{"formula": "tetragonal SnCdO₂", "sg": "#99", "case": "at 3 GPa", "xc": "PBE+D3(BJ)", "crystallographic density Dx [g cm⁻³]": 6.966, "average nearest-neighbor distance [Å]": 2.206}